HfGaAl2(101) surface (space group I4/mmm)
functional: DFT (r2SCAN)
surface energy: 1.65 J/m2